Simulation summary

We ran HISS on Al on N's site in wurtzite AlN in P63mc (net spin 2 μB at charge +2 and 3 μB at charge +1) and found that its generalized coordinate change ΔQ, charge states +2/+1 is 3.89 amu^½ Å and its maximum atomic displacement between charge states +2 and +1 is 0.48 angstrom.
When an oxygen divacancy in monoclinic hafnium oxide in P21/c (4-fold Hf-coordinated O site (mean distance 2.20 Å) and 4-fold Hf-coordinated O site (mean distance 2.20 Å), total magnetic moment 1 μB for q = -1 and 0 μB for q = -2) is calculated with HSE06 (remark: the spin is unsure), the generalized coordinate change ΔQ, charge states -1/-2 is 1.95 amu^½ Å and the maximum atomic displacement between charge states -1 and -2 is 0.08 angstrom.
We ran r²SCAN on a defect pair of a P substitutional on Si and a P substitutional on C in 4H-silicon carbide in P63mc (on a hexagonal C lattice site and a quasi-cubic Si lattice site, total spin moment 1 μB in the +1 charge state and 0 μB in the 0 charge state) (remark: one charge is never the lowest (negative U)) and found that its generalized coordinate change ΔQ, charge states +1/0 is 1.56 amu^½ Å and its maximum atomic displacement between charge states +1 and 0 is 0.25 angstrom.
We ran HSE06 on Cu on Ti's site in tetragonal SrTiO3 in I4/mcm (net spin 0 μB at charge +1 and 1 μB at charge 0) (remark: depends on the cell's size; may include a distortion of the host itself) and found that its generalized coordinate change ΔQ, charge states +1/0 is 3.23 amu^½ Å and its maximum atomic displacement between charge states +1 and 0 is 0.16 angstrom.
We ran HSE06+D3(BJ) on W_Hf near the a-HfO2/monolayer WS2 interface (d = 2.2 Å from interface 1 into a-HfO2, local coordination 7 × O) (remark: one site in one model; one charge is only metastable; the defect moves or rebonds away from this site; not converged with the cell's size; its depth differs with its charge; this method missed its lab check; includes rebonding) and found that its offset ΔQ of the potential energy minima in the configuration coordinate diagram, +1/0 is 25.4 amu^½ Å.
We ran HISS on interstitial H next to interstitial H in beta-Si3N4 in P63/m (net spin 1 μB at charge -1 and 0 μB at charge -2, in a metastable form at charge -1) (remark: one charge is never the lowest (negative U); the pair isn't bound at some charges) and found that its generalized coordinate change ΔQ, charge states -1/-2 is 1.47 amu^½ Å and its maximum atomic displacement between charge states -1 and -2 is 0.31 angstrom.
We ran HSE06 on interstitial Ge near the interface of HfO2/SiO2 on Si0.75Ge0.25(001) strained to Si (0.3 Å into the Si0.75Ge0.25 from interface 4, the lower (001) face of Si0.75Ge0.25 against SiO2, bonded to 3 Ge + 2 Si at charge +2, bonded to 1 Ge + 1 H + 1 Si at charge -1) (remark: one site in one model; one charge is only metastable; the defect moves or rebonds away from this site; this method missed its lab check; includes rebonding) and found that its offset ΔQ of the potential energy minima in the configuration coordinate diagram, +2/0 is 11.9 amu^½ Å.
When an As substitutional on Ga in β-gallium oxide in C2/m (6-fold O-coordinated Ga site, mean distance 2.00 Å, total magnetic moment 1 μB for q = +1 and 0 μB for q = 0, metastable configuration for q = +1) is calculated with r²SCAN (remark: one charge is never the lowest (negative U)), the generalized coordinate change ΔQ, charge states +1/0 is 2.20 amu^½ Å and the maximum atomic displacement between charge states +1 and 0 is 0.18 angstrom.
When Zn on Ge's site in rutile GeO2 in P42/mnm (net spin 1 μB at charge -1 and 0 μB at charge -2) is calculated with HSE06, the generalized coordinate change ΔQ, charge states -1/-2 is 0.94 amu^½ Å and the maximum atomic displacement between charge states -1 and -2 is 0.06 angstrom.
We ran DD-r2SCAN on a Ru substitutional on In in InP (indium phosphide) (M_tot = 0 μ_B at q = +1, M_tot = 1 μ_B at q = 0) and found that its generalized coordinate change ΔQ, charge states +1/0 is 2.44 amu^½ Å and its maximum atomic displacement between charge states +1 and 0 is 0.13 angstrom.
We ran HISS on a Ta interstitial defect in GaN (gallium nitride) (N↑ − N↓ equivalent to 1 μB at q = +2 and 0 μB at q = +1, higher-lying local minimum at q = +1) (remark: the same atoms are lower as another defect) and found that its generalized coordinate change ΔQ, charge states +2/+1 is 5.44 amu^½ Å and its maximum atomic displacement between charge states +2 and +1 is 0.47 angstrom.
We ran HISS on a Cu substitutional on Zn in ZnSe (zinc selenide) (M_tot = 1 μ_B at q = 0, M_tot = 0 μ_B at q = -1) and found that its generalized coordinate change ΔQ, charge states 0/-1 is 2.37 amu^½ Å and its maximum atomic displacement between charge states 0 and -1 is 0.09 angstrom.
When a defect pair of a Sn substitutional on Si and a S substitutional on O in alpha-quartz silica (N↑ − N↓ equivalent to 1 μB at q = +3 and 0 μB at q = +2, higher-lying local minimum at q = +2) is calculated with HISS (remark: it has rearranged away from the named sites; one charge is never the lowest (negative U); an unsure charge correction), the generalized coordinate change ΔQ, charge states +3/+2 is 5.11 amu^½ Å and the maximum atomic displacement between charge states +3 and +2 is 0.31 angstrom.
When Sb on Hf's site in HfZrO4 in Pc (net spin 1 μB at charge -4 and 0 μB at charge -5) is calculated with DD-r2SCAN (remark: one charge is never the lowest (negative U); the same atoms are lower as another defect; an unsure charge correction), the generalized coordinate change ΔQ, charge states -4/-5 is 5.19 amu^½ Å and the maximum atomic displacement between charge states -4 and -5 is 0.53 angstrom.
When a Te substitutional on O in bixbyite indium oxide in Ia-3 (M_tot = 1 μ_B at q = +1, M_tot = 0 μ_B at q = 0) is calculated with HSE06 (remark: one charge is never the lowest (negative U)), the generalized coordinate change ΔQ, charge states +1/0 is 6.00 amu^½ Å and the maximum atomic displacement between charge states +1 and 0 is 0.36 angstrom.
When the O–vacancy pair in cubic diamond (carbon) (M_tot = 1 μ_B at q = +1, M_tot = 2 μ_B at q = 0) is calculated with HSE06 (remark: may be a broken-symmetry spin state), the generalized coordinate change ΔQ, charge states +1/0 is 0.35 amu^½ Å and the maximum atomic displacement between charge states +1 and 0 is 0.05 angstrom.
We ran r²SCAN on Tc on Ge's site in diamond-cubic Ge in Fd-3m (net spin 1 μB at charge 0 and 0 μB at charge -1) (remark: one charge would lose its carrier to a band) and found that its generalized coordinate change ΔQ, charge states 0/-1 is 0.98 amu^½ Å and its maximum atomic displacement between charge states 0 and -1 is 0.04 angstrom.
When a Nb substitutional on Mg in MgO (magnesium oxide) (M_tot = 2 μ_B at q = +1, M_tot = 3 μ_B at q = 0) is calculated with r²SCAN, the generalized coordinate change ΔQ, charge states +1/0 is 1.06 amu^½ Å and the maximum atomic displacement between charge states +1 and 0 is 0.10 angstrom.
When Cl interstitial near the amorphous Al2O3/amorphous InGa3Zn2O8 interface (1.3 Å inside amorphous InGa3Zn2O8 from interface 2, 1×Ga + 1×In + 1×Zn bonding in charge state +1, 1×Ga + 1×Zn in charge state -1) is calculated with HSE06 (remark: one site in one model; a metastable level; includes a wider rearrangement of the stack; the defect moves or rebonds away from this site; this method missed its lab check; includes rebonding), the offset ΔQ of the potential energy minima in the configuration coordinate diagram, 0/-1 is 26.1 amu^½ Å.
When a missing Al atom in theta-alumina (4-coordinate Al site, mean Al–O bond length 1.77 Å, spin-only moments 2 μB (charge +1) and 3 μB (charge 0)) is calculated with DD-r2SCAN (remark: the spin is unsure), the generalized coordinate change ΔQ, charge states +1/0 is 5.92 amu^½ Å and the maximum atomic displacement between charge states +1 and 0 is 0.92 angstrom.
When a defect pair of a C interstitial defect and a substitutional Ge impurity in Si (silicon) (M_tot = 0 μ_B at q = 0, M_tot = 1 μ_B at q = -1) is calculated with HISS, the generalized coordinate change ΔQ, charge states 0/-1 is 1.63 amu^½ Å and the maximum atomic displacement between charge states 0 and -1 is 0.28 angstrom.
We ran HSE06 on interstitial Si near the interface of Si4O5N2 on Si(001) (located 0.3 Å inside the amorphous Si4O5N2 layer from interface 1, coordinated by 1 N + 3 Si at charge +2 and by 1 O + 2 Si at charge -2) (remark: one site in one model; one charge is only metastable; includes a wider rearrangement of the stack; the defect moves or rebonds away from this site; not converged with the cell's size; this method missed its lab check; includes rebonding) and found that its offset ΔQ of the potential energy minima in the configuration coordinate diagram, +2/0 is 24.5 amu^½ Å.
When a Zn substitutional on Hf in HfSiO4 (hafnium silicate) in I41/amd (M_tot = 1 μ_B at q = +1, M_tot = 0 μ_B at q = 0) is calculated with HISS (remark: the same atoms are lower as another defect), the generalized coordinate change ΔQ, charge states +1/0 is 3.47 amu^½ Å and the maximum atomic displacement between charge states +1 and 0 is 0.24 angstrom.
We ran r²SCAN on a defect pair of a missing Si atom and a B substitutional on Si in zinc-blende Si0.5Ge0.5 in F-43m (chemically ordered alloy, total spin moment of 1 μ_B in the -2 charge state and 0 μ_B in the -3 charge state) (remark: the spin is unsure; the same atoms are lower as another defect; the pair isn't bound at some charges; one charge would lose its carrier to a band) and found that its generalized coordinate change ΔQ, charge states -2/-3 is 3.00 amu^½ Å and its maximum atomic displacement between charge states -2 and -3 is 0.19 angstrom.
When a Cl substitutional on Te in ZnTe (zinc telluride) (M_tot = 1 μ_B at q = 0, M_tot = 0 μ_B at q = -1) is calculated with HSE06 (remark: one charge is never the lowest (negative U)), the generalized coordinate change ΔQ, charge states 0/-1 is 16.41 amu^½ Å and the maximum atomic displacement between charge states 0 and -1 is 1.36 angstrom.
When a missing Al atom in AlAs (aluminum arsenide) (M_tot = 3 μ_B at q = 0, M_tot = 2 μ_B at q = -1) is calculated with HSE06 (remark: the spin is unsure), the generalized coordinate change ΔQ, charge states 0/-1 is 3.73 amu^½ Å and the maximum atomic displacement between charge states 0 and -1 is 0.21 angstrom.
When a Pt substitutional on Ga in GaP (gallium phosphide) (M_tot = 1 μ_B at q = 0, M_tot = 0 μ_B at q = -1) is calculated with r²SCAN (remark: the spin is unsure), the generalized coordinate change ΔQ, charge states 0/-1 is 2.86 amu^½ Å and the maximum atomic displacement between charge states 0 and -1 is 0.14 angstrom.
We ran HSE06 on interstitial H near the interface of SiO2 on 4H-SiC(1-100) (1.7 Å into the amorphous SiO2 from interface 1, bonded to 1 O at charge +1, bonded to 1 O at charge -1) (remark: one site in one model; its rebonding leaves an atom further out short of a bond; involves a charge that breaks a bond of the interface's own; the H stays a proton, with its electrons on the stack's own atoms; this method missed its lab check; includes rebonding) and found that its offset ΔQ of the potential energy minima in the configuration coordinate diagram, +1/0 is 8.1 amu^½ Å.
We ran r²SCAN on a defect pair of a Si substitutional on Ga and a N substitutional on O in InGaZnO4 (IGZO) in P2/m (ordered-cation model, O site with local environment Ga×2, Zn×2, mean 2.03 Å, N↑ − N↓ equivalent to 1 μB at q = +3 and 0 μB at q = +2) (remark: the pair isn't bound at some charges; one charge would lose its carrier to a band) and found that its generalized coordinate change ΔQ, charge states +3/+2 is 3.81 amu^½ Å and its maximum atomic displacement between charge states +3 and +2 is 0.36 angstrom.
We ran DD-r2SCAN on Cu on Y's site in cubic Y2O3 in Ia-3 (on the Y site with 6 O neighbours at a mean 2.28 Å, net spin 2 μB at charge 0 and 1 μB at charge -1, in a metastable form at charge -1) and found that its generalized coordinate change ΔQ, charge states 0/-1 is 3.00 amu^½ Å and its maximum atomic displacement between charge states 0 and -1 is 0.40 angstrom.
When a N substitutional on O in monoclinic zirconia (3-fold Zr-coordinated O site, mean distance 2.09 Å, total magnetic moment 1 μB for q = 0 and 0 μB for q = -1, metastable configuration for q = -1) is calculated with HISS (remark: one charge is never the lowest (negative U)), the generalized coordinate change ΔQ, charge states 0/-1 is 2.23 amu^½ Å and the maximum atomic displacement between charge states 0 and -1 is 0.14 angstrom.
When a missing O atom in rutile tin dioxide (M_tot = 1 μ_B at q = +1, M_tot = 0 μ_B at q = 0) is calculated with r²SCAN, the generalized coordinate change ΔQ, charge states +1/0 is 3.46 amu^½ Å and the maximum atomic displacement between charge states +1 and 0 is 0.17 angstrom.